Simulation summary

r2SCAN+rVV10 run on monoclinic Ca₃Cd₂O₅ (space group C2/m, No. 12) finished: calculated density = 5.32 g cm⁻³, energy relative to competing phases = 1 meV per atom, cohesive energy (E_coh) = 4.86 eV per atom
r2SCAN run on tetragonal Ca₇Ti₆Al₅ (space group P4̄m2, No. 115) finished: calculated density = 2.39 g cm⁻³, energy relative to competing phases = 55 meV per atom, cohesive energy (E_coh) = 3.57 eV per atom, N(EF) = 0.69 per eV per atom
r2SCAN run on SnO2 (space group Fd-3m) finished: calculated density = 5.63 g cm⁻³, cohesive energy (E_coh) = 4.59 eV per atom; vs experimental value: SnO2 (P42/mnm): cohesive energy 1381.1 kJ/mol (standard enthalpy of atomisation at 298 K); SnO2 (cassiterite, P42/mnm): density 6.99 g/cm³ (pure material)
r2SCAN run on trigonal Ca₅Cu₆PbP₆ (space group P3̄1m, No. 162) finished: calculated density = 4.82 g cm⁻³, energy relative to competing phases = 19 meV per atom, cohesive energy (E_coh) = 4.00 eV per atom, N(EF) = 0.15 per eV per atom
r2SCAN+rVV10 run on orthorhombic CsRbC₂O₄ (space group Pnma, No. 62) finished: calculated density = 3.78 g cm⁻³, energy relative to competing phases = 34 meV per atom, cohesive energy (E_coh) = 5.26 eV per atom
r2SCAN run on tetragonal Ba₄Zn₄Ge₁₉ (space group I4̄2m, No. 121) finished: calculated density = 5.87 g cm⁻³, energy relative to competing phases = 53 meV per atom, cohesive energy (E_coh) = 3.55 eV per atom, N(EF) = 0.04 per eV per atom
r2SCAN run on tetragonal ZrNi₃P₃ (space group I4/mmm, No. 139) finished: calculated density = 6.28 g cm⁻³, energy relative to competing phases = 95 meV per atom, cohesive energy (E_coh) = 5.02 eV per atom, N(EF) = 0.38 per eV per atom
r2SCANh run on trigonal La₈Ti₇TcSb₈O₄₈ (space group P312, No. 149) finished: calculated density = 5.58 g cm⁻³, energy relative to competing phases = 5 meV per atom
r2SCAN run on Ba3Y2O6 (space group Cmce) finished: calculated density = 5.50 g cm⁻³, energy relative to competing phases = 54 meV per atom, cohesive energy (E_coh) = 6.08 eV per atom
r2SCAN run on monoclinic Mg₂As₂O₇ (space group P2₁/c, No. 14) finished: calculated density = 4.13 g cm⁻³, cohesive energy (E_coh) = 4.66 eV per atom; vs experimental value: Mg2As2O7 (thortveitite type, C2/m): density 3.982 g/cm³ (directly measured density)
r2SCAN run on orthorhombic KRh₂O₄ (space group Pmmn, No. 59) finished: calculated density = 5.09 g cm⁻³, energy relative to competing phases = 1 meV per atom, cohesive energy (E_coh) = 4.49 eV per atom, N(EF) = 0.47 per eV per atom
r2SCAN+rVV10 run on triclinic Rb₄MgO₃ (space group P1̄, No. 2) finished: calculated density = 3.90 g cm⁻³, cohesive energy (E_coh) = 3.26 eV per atom